Calculated properties

crystal  theory  remark  result
Ca4Bi2O(001) on Ge(111)  r2SCAN+rVV10  -  interfacial work of separation 1.04 J/m2; shortest film–substrate distance 2.85 Å; interfacial dipole -1.53 eV
BaCu4S3(010)/TiO2(101) [I4_1/amd] heterointerface  r2SCAN+rVV10 with HSE06 band edges  -  valence-band offset (film minus the substrate) 2.78 eV; conduction-band offset (film minus the substrate) 0.0510 eV
In(101) on TlInTe2(110)  r2SCAN+rVV10  -  shortest film–substrate distance 3.15 Å; interfacial dipole 0.0674 eV
Au(100) on Ba3In2O6(001)  r2SCAN+rVV10  this method failed a lab check: work of separation  interfacial work of separation 0.858 J/m2